DFT results

Crystal & Space group & Case & Theory & Remark & Result \\
\hline
PbSiC2 & P3m1 & neutral Pb-on-Si antisite (site 1 of 2), 32-atom supercell, referenced to the pure elements & DFT-PBEsol & - & formation enthalpy 2.64 eV \\
LiBiO3 & R-3c & (11-20)-oriented surface, slab thickness = 8.2 Å & DFT-PBE & - & γ_surf 1.01 J m⁻² \\
NaTh3 & Pm-3m & - & DFT-r2SCAN & - & a-axis length 5.034 Å; mass density 9.363 g/cm³; mean nearest-neighbour distance 3.559 Å; smallest interatomic separation 3.559 Å \\
Li4Mg4As3P & P-43m & - & DFT-PBEsol & - & electron effective mass m* 0.29 m_e \\
SrMgSe2 & R-3m & neutral Se vacancy, biaxial ε∥ = -1.5% in (0001) ({111} in cubic indices), 28 atoms/cell, μi from the pure elements & SevenNet-0 (machine-learned potential) & - & formation enthalpy 2.33 eV \\
In & - & (001) film, about 13 Å thick & DFT-PBEsol & - & a-axis length 5.144 Å; lattice parameter b 8.613 Å; mean nearest-neighbour distance 2.887 Å; thickness d from the bottommost to the topmost atom 10.15 Å \\
HfW5N6 & P-31m & (10-10)-oriented surface, slab thickness = 13.0 Å & DFT-r2SCAN & doubtful: it includes the strain energy of another functional's geometry & γ_surf 2.51 J m⁻² \\
Si4Ge3Sn & P3m1 & - & GFN1-xTB (tight binding) & - & average DOS within approximately ±0.4 eV of the Fermi level 0.145 states/eV per atom \\